Within hybrid DFT (HSE06), neutral Mg on the Ga site in MgPd5Ga2 in I4/mmm (32-atom host supercell, chemical potentials taken from the elemental phases) (remark: doubtful: it includes the strain energy of another functional's geometry) is found to have a formation energy of -0.02 eV.
Within DFT (LDA), the (110) face of Au3Ge2 in P-1 (film thickness 8.9 Å) is found to have a work function Φ of 4.97 eV.
Within TPSS, Cr3Ir in Pm-3n is found to have an average DOS within approximately ±0.4 eV of the Fermi level of 1.380 states/eV per atom.
Within r2SCAN+SOC, N substituting for C in Sc4C2SSe in P-6m2 (1 in 8) (remark: doubtful: it includes the strain energy of another functional's geometry) is found to have a ΔE_sub of -2.44 eV.
Ru2Cu3Al5 in C2/m was studied in optPBE-vdW, where its average DOS within approximately ±0.4 eV of the Fermi level equals 0.317 states/eV per atom.
SbVO4 in I41md was studied in DFT (r2SCAN), where its maximum local spin moment equals 1.621 Bohr magnetons.
CrMoPt6 in P-6m2 was studied in hybrid DFT (HSE06) (remark: doubtful), where its volume per atom equals 15.0 Å³ per atom.
Ge on the Ga site in AgCd2GaSe4 in I-42m (1 of 5 replaced) was studied in DFT (r2SCAN) (remark: doubtful), where its ΔE_sub equals 1.83 eV.
Within DFT (r2SCAN), a (110) film of Nb2WMo (about 9 Å thick, with Ta for the outermost Mo) is found to have an average DOS within approximately ±0.2 eV of the Fermi level of 0.835 states/eV per atom.
The (100) face of UIrSi3 in I4mm (film thickness 8.2 Å) was studied in MS-PBEl (remark: doubtful: it includes the strain energy of another functional's geometry), where its E_surf equals 1.42 J m⁻².
The (001) face of Mg8PdAu2 in Immm (film thickness 6.2 Å) was studied in PET-OMat-S (machine-learned potential), where its E_surf equals 0.82 J m⁻².
The (110) face of ZrAuIn in F-43m (film thickness 15.9 Å) was studied in hybrid DFT (HSE06), where its calculated energy gap equals 0.00 eV.